SrGeTeO6 [P312], electrons / HSE06 + spin-orbit coupling / Seebeck coefficient at 300 K (doping 1e+18 per cm³): -396 μV/K / Seebeck coefficient at 300 K (doping 1e+19 per cm³): -206 μV/K / Seebeck coefficient at 300 K (doping 1e+20 per cm³): -66 μV/K
Ba3SiS5 [Pnma], p-type carriers / r2SCAN + spin-orbit coupling / Seebeck coefficient at 300 K (doping 1e+18 per cm³): 696 μV/K / Seebeck coefficient at 300 K (doping 1e+19 per cm³): 498 μV/K / Seebeck coefficient at 300 K (doping 1e+20 per cm³): 307 μV/K / Seebeck coefficient at 300 K (doping 1e+21 per cm³): 130 μV/K